First-principles data

K2YScTe4 [P2/m], P at the Te position (next to 3 K, 1 Sc and 2 Y), 1 in 16 by HSE06 (remark: doubtful: it includes the strain energy of another functional's geometry) → substitution energy E_sub 2.1 eV
Hf2ZrRhAu2Al3 [Amm2], Ti substituting for Zr, 1 in 4 by PBEsol → substitution energy E_sub 0.6 eV
orthorhombic ZnSiN2, Cu at the Zn position, 1 in 8 by r²SCAN+D4 → substitution energy E_sub 2.3 eV
Au7In6Sn2 [R3], Ge at the Sn position (10-fold site), 1 in 4 by PET-OMAD-S (machine-learned potential) → substitution energy E_sub 0.2 eV
MgCd2S3 [Immm], Se at the S position (site 2 of 2), 1 in 15 by HSE06 → substitution energy E_sub 0.2 eV
Mn5Si3 [P63/mcm], Cu at the Mn position (15-fold site), 1 in 20 by HSE06 (remark: doubtful) → substitution energy E_sub -25.7 eV
Ga3Al3PSb5 [Pmm2], As at the Sb position (site 4 of 5), 1 in 10 by PBEsol → substitution energy E_sub -0.4 eV
InCoF6 [R-3], Zn substituting for In, 1 in 4 by r2SCAN (remark: doubtful: the run may have ended in a false, metastable or unconverged electronic or spin state) → substitution energy E_sub 2.1 eV
ordered In0.125Al0.875P0.25As0.75 [Pm], Pb at the Al position (site 6 of 7), 1 in 14 by SG4 (remark: doubtful: it includes the strain energy of another functional's geometry) → substitution energy E_sub 1.9 eV
MgPb3Sn2Te6 [P-1], Bi substituting for Te (next to 3 Pb and 3 Sn), 1 in 18 by GAM (remark: doubtful: it includes the strain energy of another functional's geometry) → substitution energy E_sub 1.4 eV
MnAlF5 [Cmcm], Fe at the Mn position, 1 in 6 by r²SCAN+rVV10 (remark: doubtful: it includes the strain energy of another functional's geometry) → substitution energy E_sub 1.7 eV
Ga7Te10 [R32], Cu at the Ga position (site 2 of 3), 1 in 14 by rev-vdW-DF2 (remark: doubtful: it includes the strain energy of another functional's geometry) → substitution energy E_sub 0.9 eV
Y2TeS [R3m], I substituting for Te, 1 in 13 by vdW-DF-cx (remark: doubtful: it includes the strain energy of another functional's geometry) → substitution energy E_sub 0.7 eV
AlAsO4 [Cmmm], N at the O position (next to 2 Al and 1 As), 1 in 32 by SevenNet-0 (machine-learned potential) → substitution energy E_sub 5.0 eV
Mo6IrCu [Pm-3], Li substituting for Cu, 1 in 4 by r2SCAN → substitution energy E_sub 0.6 eV
EuAu5 [P6/mmm], Lu at the Eu position, 1 in 6 by PET-OMat-S (machine-learned potential) → substitution energy E_sub 0.6 eV
ScInN2 [P1], Ti substituting for Sc (site 3 of 3), 1 in 6 by SOGGA → substitution energy E_sub 0.8 eV
Sr2PAt [R-3m], S at the P position, 1 in 7 by PBEsol (remark: doubtful) → substitution energy E_sub -1.3 eV
YSc4Ir5 [P4/mmm], Hf at the Sc position (8-fold site), 1 in 16 by PBEsol → substitution energy E_sub 0.0 eV
Sr3PtSn3 [P-1], La substituting for Sr (15-fold site), 1 in 12 by r2SCAN → substitution energy E_sub -0.5 eV
WPt6Ag [P4/mmm], Mg at the Ag position, 1 in 4 by MACE-MPA-0 (machine-learned potential) → substitution energy E_sub -2.2 eV
ordered TiPtSe3.5Te0.5 [Pm], Fe at the Pt position (next to 5 Se and 1 Te), 1 in 4 by rVV10 → substitution energy E_sub 0.5 eV
KAg3ZrSe4 [P-43m], Br substituting for Se, 1 in 16 by PBEsol (remark: doubtful) → substitution energy E_sub 0.9 eV
Ag2HgSnSe4 [Pmn21], In at the Ag position, 1 in 8 by LDA (remark: doubtful: it includes the strain energy of another functional's geometry) → substitution energy E_sub 0.2 eV